Calculated properties

## Si-N bond breaking in silicon nitride (modeled by the cluster Si(NH2)2(OH)-NHSiH3) by an aqueous etchant of HF plus HCl, reactants plus 3 explicit H2O, preformed etchant complex conc. 1 M, associative mechanism
ωB97M-V/SMD//B3LYP-D4 results
remark: this method missed its lab check; probably overstates the barrier, as another protonated group would leave first; ωB97M-V's Si-N barriers are far below those from measured etch rates
Gibbs free energy of activation ΔG‡ at 25 °C for the greatest climb from the reactants or any previously reached minimum: 45.2 kJ/mol
per-bond log10 TST rate (rate in s⁻¹) for 1 M preassociated etchant at T = 25 °C: 4.9